gaseous tris(acetylacetonato)cobalt (Co(acac)3), O atom (bonded to C and Co; one of 6 alike), isolated molecule; PBEsol ΔSCF on r²SCAN+rVV10 geometries; binding energy E$_b$ of the oxygen 1s level with respect to the vacuum level on a scale anchored to one measured peak: 536.76 eV; ΔBE(O 1s) vs. gas-phase H$_2$O (reference O bonded to 2 H): -3.14 eV
Ir(111) slab, initially bare, with H surface coverage of 11.8 atoms per square nanometre, reaction H(g) → H(surface), 0.76 nm^2 surface supercell; rev-vdW-DF2//r²SCAN+rVV10 (remark: r2SCAN+rVV10 missed its lab check); mean energy of reaction for building up this coverage from zero: -2.83 eV
otherwise clean silicon (001)-(2×1) surface whose top atomic layer is germanium, reaction PH* → P* + H* (decomposition of an adsorbed fragment; the group's H moves to a surface Ge atom that is bonded to its site) bridging neighbouring atoms of two dimers in one row (Ge and Ge), periodic surface cell, 2.36 nm²; r²SCAN+rVV10 (remark: not checked against measurements; the surface rearranged as it relaxed); reaction energy for forming the product at the most favorable site found: -0.89 eV
AlN [P63mc], wurtzite structure, in uniaxial strain normal to (10-10), lateral lattice held; r2SCAN; strain energy at 1.2% tensile strain: 1.9 meV/atom; strain energy at 3% tensile strain: 11.5 meV/atom; strain energy at 6% tensile strain: 44.9 meV/atom; strain energy at 9% tensile strain: 97.7 meV/atom; strain energy at 12% tensile strain: 166.9 meV/atom; strain energy at 15% tensile strain: 248.9 meV/atom
amorphous indium gallium oxide with an atomic In:Ga ratio of 2:1, O atom (bonded to 3 In and 1 Ga; to 2 In and 1 Ga without the defect; 2.83 Å from the defect) at an O vacancy holding one H (charge +1; as H on metal; the missing O was bonded to 3 In and 1 Ga; nearest metals In at 2.1 Å, Ga at 2.1 Å, In at 2.4 Å, In at 2.6 Å and In at 3.3 Å); LAK on r²SCAN geometries (remark: such values missed their lab check; a learned potential made the glass); ¹⁷O QCC (C_Q): 4.22 MHz
A15 Mo$_3$Sn, cell and coordinates from the r²SCAN meta-GGA; LAK + Boltzmann transport with a constant mean free path (remark: not checked against measurements); Δρ$_⊥$/ρ$_0$ (orbital, averaged over three axes, Bλ = 100 T·nm): 1.5 %; Δρ$_⊥$/ρ$_0$ (orbital, averaged over three axes, Bλ = 1000 T·nm): 31 %; orbital contribution to the longitudinal magnetoresistance at Bλ = 100 T nm, averaged over x, y and z: 0.26 %; orbital contribution to the longitudinal magnetoresistance at Bλ = 1000 T nm, averaged over x, y and z: 3.1 %
monoclinic HfO$_2$($\bar{1}$11) hydroxylated to 2.3 bridged and 2.3 terminal OH groups/nm², surface Hf atom (bonded to 6 O, and to N of the adsorbate; 1.8 Å below the adsorbate-free surface's top heavy atom) beside the adsorbed product of the step O-Hf(C5H5)(NMe2)2* + H2O → O-Hf(C5H5)(NMe2)(OH)* + HNMe2 (earlier: HfCp(NMe2)3 binds at O-H and loses NMe2 as HNMe2), surface coverage 0.76 nm⁻²; r²SCAN on r²SCAN+rVV10 geometries (remark: the product may have lower forms); ground-state Bader charge of Hf: 2.65 e; Bader charge of Hf with the core hole (hole charge included): 2.77 e
non-crystalline Si$_3$N$_4$ with 4.3 surface NH$_2$ and 4.3 surface NH per square nanometer, HfCl4 adsorbed on a full inhibitor layer of 2,2,6,6-tetramethyl-3,5-heptanedione (enol) (bound by Hthd + NH2* → C11H19O2* + NH3; 1.7 per nm²), less one molecule per cell,, in-plane cell area 1.16 nm², pressure of the gas 10 Pa; transition-state theory on optB88-vdW//r²SCAN+rVV10 (remark: not checked against measurements; one patch of a glass that a learned potential made; the reference layer relaxed to a lower form; the slab has a lower form; with estimated vibrations); log10 of the equilibrium fractional coverage by the intact molecule at 250 °C, ignoring reactions: 0.0
amorphous In-Ga oxide (In:Ga = 1:1), O atom (neighbours In at 2.11 Å (which has 5 O), In at 2.14 Å (6 O), In at 2.19 Å (5 O), In at 2.55 Å (5 O); 3.18 Å from the defect) at an O vacancy holding one H (charge +1; as H on metal; the missing O was bonded to 3 In; nearest metals In at 2.0 Å, In at 2.2 Å, In at 2.5 Å, Ga at 3.4 Å and In at 3.4 Å); LAK on r²SCAN geometries (remark: such values missed their lab check; a learned potential made the glass; the sign means little, as η is near 1); ¹⁷O QCC (C_Q): -2.53 MHz; electric-field-gradient (EFG) asymmetry η: 0.95
ZnO, substitutional cerium on the zinc site (Ce$_\text{Zn}$); r²SCAN with HSE06 band edges (remark: such peaks were too low in GaN; not checked against measurements); free-to-bound emission peak (radiative hole capture, initial q = +1): 1.16 eV
cubic In$_2$O$_3$, interstitial beryllium (Be$_\text{i}$) diffusion, path: the lowest for long-range travel, charge +2; r2SCAN (remark: a rival form or path lies close; not checked against measurements); migration barrier at a hydrostatic volumetric strain of -1.5%: 1.567 eV; migration barrier at a hydrostatic volumetric strain of +1.5%: 1.738 eV; migration energy at -2% biaxial strain in the (001) plane for the most favorable orientation: 1.454 eV; migration energy at +2% biaxial strain in the (001) plane for the most favorable orientation: 1.611 eV; activation energy for migration in the most favorable orientation, uniaxially stressed along [110] to -1% strain: 1.553 eV; activation energy for migration in the most favorable orientation, uniaxially stressed along [110] to +1% strain: 1.649 eV
gas-phase ligand exchange Ir(acac)(cod) + BH3 → IrH(cod) + BH2OC(CH3)(CHC(CH3)(O)), acac: acetylacetonate, cod: 1,5-cyclooctadiene; r²SCAN-D4//ωB97X-D3(BJ) (remark: not checked against measurements); Δ$_r$H(298 K): 18.0 kJ/mol